Within DFT-r2SCAN, the tantalum tungsten zirconium nitride TaW4ZrN6 (space group P-6m2) (on the lattice of TaW4MoN6) is found to have a density of states within about 0.4 eV of the Fermi energy of 0.384 states/eV per atom.
Within DFT-r2SCAN, intermetallic GdAg2In (space group P4/mmm) (P4/mmm order with 33% unlike pairs) is found to have a density of states within about 0.4 eV of the Fermi energy of 0.514 states/eV per atom, a DOS spin polarization near EF of 13.60 % and a maximum site-projected spin moment of 6.893 μB.
Sn3Ta2S3Se7 (space group P3m1) was studied in r2SCAN+rVV10, where its density of states within about 0.4 eV of the Fermi energy equals 0.279 states/eV per atom.
Within DFT (LDA), NbW3Se6Te2 (space group P-6m2) (+1.6% uniaxial strain along [1-100], other dimensions held) is found to have a density of states within about 0.4 eV of the Fermi energy of 0.258 states/eV per atom.
Within r2SCAN+rVV10, TaMo3SSe7 (space group Pm) is found to have a density of states within about 0.4 eV of the Fermi energy of 0.288 states/eV per atom.
CoAl6Ge2 (space group P-62c) was studied in DFT-PBEsol, where its density of states within about 0.4 eV of the Fermi energy equals 0.448 states/eV per atom.
Within DFT-HSE06, intermetallic CoRuCu16 (space group C2/m) is found to have a density of states within about 0.4 eV of the Fermi energy of 0.267 states/eV per atom, a DOS spin polarization near EF of -13.58 % and a maximum site-projected spin moment of 1.948 μB.
Within DFT-PBEsol, the silver aluminum phosphide Ag8Al2P (space group C2/m) is found to have a density of states within about 0.4 eV of the Fermi energy of 0.312 states/eV per atom.
Within rev-vdW-DF2, Zr2V2Se7Te (space group Pm) (on the lattice of Hf2Zr2Se7Te) is found to have a density of states within about 0.4 eV of the Fermi energy of 0.605 states/eV per atom, a DOS spin polarization near EF of 72.28 % and a maximum site-projected spin moment of 1.363 μB.
Within DFT-r2SCAN, intermetallic CoAg4Al3 (space group R3m) (spins alternating (0001) planes) is found to have a density of states within about 0.4 eV of the Fermi energy of 0.364 states/eV per atom, a maximum site-projected spin moment of 1.158 μB and an energy difference ΔE relative to the calculation started from ferromagnetic (FM) order of 5.16 meV per Co atom.
Fe2Pd3 (space group Cmcm) (spins up-down-up-down) was studied in DFT-HSE06, where its density of states within about 0.4 eV of the Fermi energy equals 0.313 states/eV per atom, its maximum site-projected spin moment equals 3.477 μB and its energy relative to the FM-initialized state equals 85.23 meV per Fe atom.
Within DFT-PBEsol, intermetallic La3Rh2ZnGa2 (space group Cm) is found to have a density of states within about 0.4 eV of the Fermi energy of 0.772 states/eV per atom and a relative energy E_rel (reference: Amm2 ordering) of 0.240 meV per atom.
Within DFT-PBEsol, Ruddlesden–Popper Sr3V2O7 (space group I4/mmm) is found to have a density of states within about 0.4 eV of the Fermi energy of 0.301 states/eV per atom, a DOS spin polarization near EF of 2.00 % and a maximum site-projected spin moment of 0.045 μB.
BaBiO3 (space group Pm-3m) was studied in optB88-vdW (remark: doubtful: the cells may differ in a second way, such as a distortion that only some of them made, so their differences needn't come from the stated change), where its density of states within about 0.4 eV of the Fermi energy equals 0.149 states/eV per atom.
the barium hafnium oxide Ba2Hf13O22 (space group Cmce) was studied in DFT (LDA), where its density of states within about 0.4 eV of the Fermi energy equals 0.284 states/eV per atom.
Within DFT-PBEsol, Ga3B3As4Sb2 (space group P3m1) (on the lattice of Al3B3As4Sb2) is found to have a density of states within about 0.4 eV of the Fermi energy of 0.144 states/eV per atom.